With r2SCAN with a full core hole, we obtain for an O atom (neighbours In at 2.11 Å (which has 5 O), In at 2.14 Å (5 O), In at 2.20 Å (5 O); 3.22 Å from the defect) at an O vacancy (charge +2; the missing O was bonded to 3 In; nearest metals In at 2.3 Å, In at 2.5 Å, In at 3.0 Å, In at 3.6 Å and In at 3.7 Å) in amorphous In-Zn mixed oxide with a molar In-to-Zn ratio of 5:1 (broadened by 1 eV, energy scale aligned to the experimental peak of ZnO) (remark: such values missed their lab check; a learned potential made the glass; includes a lasting rearrangement of the glass) a peak energy of the O K-edge absorption (5th of 5 peaks) of 538.6 eV. With r2SCAN with a full core hole, we obtain for an O atom (neighbours Ga at 1.84 Å (which has 4 O), Zn at 2.04 Å (3 O), Zn at 2.06 Å (4 O), Zn at 2.10 Å (5 O); 2.65 Å from the defect) at an O vacancy (charge 0; the missing O was bonded to 1 Ga and 2 Zn; nearest metals Ga at 1.5 Å, Zn at 1.6 Å, Zn at 2.5 Å, Ga at 3.2 Å and Ga at 3.5 Å) in amorphous Ga-Zn mixed oxide with a molar Ga-to-Zn ratio of 5:1 (broadened by 1 eV, energy scale aligned to the experimental peak of ZnO) (remark: such values missed their lab check; a learned potential made the glass) a peak energy of the O K-edge absorption (5th of 5 peaks) of 546.5 eV. With r2SCAN with half a core hole, we obtain for an O atom (neighbours In at 2.05 Å (which has 5 O), In at 2.10 Å (5 O), In at 2.15 Å (5 O)) in amorphous InGaZnO<sub>4</sub> (pristine structure from quench run 4, 1 eV line broadening, absolute energy scale set by the measured peak of ZnO) (remark: such values missed their lab check; a learned potential made the glass) a peak energy of the O K-edge absorption (5th of 5 peaks) of 543.6 eV.